r²SCAN gives KLiCdO2 in C2/m a m*h,b of 1.0 mₑ, a hole effective mass at 4 degrees from the crystallographic a direction of 5.5 mₑ and a hole effective mass at 4° from the c* axis of 18 mₑ.